Compound  Case  Theory  Remark  Total energy of the corresponding bulk phase relative to the bulk m-phase (P21/c) [meV per cation]
unsupported (101) nanosheet comprising 8 cationic layers of orthorhombic Pca21-Hf$_{0.5}$Zr$_{0.5}$O$_2$  polar axis c, Hf and Zr in alternate planes, with 1 × (3 O replaced by 2 N) on each face per 37 Å² cell, faces named by its polarization as cut  one-shot HSE06 on r2SCAN+rVV10 orbitals and geometries  not checked against measurements  66.1